DFT results

1. AgCuSe (copper silver selenide) (Pnma): r2SCAN shifted to the HSE06 gap n(0) 3.34, high-frequency relative permittivity 11.2, n(589 nm) 3.60, birefringence in the long-wavelength limit 0.470, birefringence Δn at 589 nm 0.187, direct absorption onset at α = 1 μm⁻¹ 0.83 eV
2. Cs₃Sn₂GeBr₉ (P3̄m1): r2SCAN shifted to the HSE06 gap + SOC n(0) 2.72, high-frequency relative permittivity 7.38, n(589 nm) 2.87, birefringence in the long-wavelength limit 0.017, birefringence Δn at 589 nm 0.028, direct absorption onset at α = 1 μm⁻¹ 0.46 eV
3. θ-aluminum fluoride: r2SCAN shifted to the HSE06 gap n(0) 1.34, high-frequency relative permittivity 1.81, n(589 nm) 1.35, birefringence in the long-wavelength limit 0.000, birefringence Δn at 589 nm 0.000, Abbe number Vd 150; vs lab value: AlF3 (R-3c): refractive index = 1.38 (at 589 nm)
4. LiGd₃SiS₇ (P6₃): r2SCAN shifted to the HSE06 gap n(0) 2.53, high-frequency relative permittivity 6.38, n(589 nm) 2.67, birefringence in the long-wavelength limit 0.005, birefringence Δn at 589 nm 0.008, Abbe number Vd 13